DFT results

Sc2HfPt9 (P4/mmm) was studied in DFT (PBEsol), where its density of states within about 0.4 eV of the Fermi energy equals 0.507 states/eV per atom.

A C substitutional on N (site 2 of 2) in Zr4InN3 (P6_3/mmc) (1 in 18) was studied in HSE06 hybrid DFT, where its density of states within about 0.4 eV of the Fermi energy equals 0.215 states/eV per atom.

A Zn substitutional on Al in Co2AlSi2 (P-3m1) (1 in 9) was studied in HSE06 hybrid DFT, where its density of states within about 0.4 eV of the Fermi energy equals 0.256 states/eV per atom.

Within r²SCAN+SOC, an Al substitutional on Mg in MgYCu (Pbcm) (1 in 8) is found to have a density of states within about 0.4 eV of the Fermi energy of 0.631 states/eV per atom.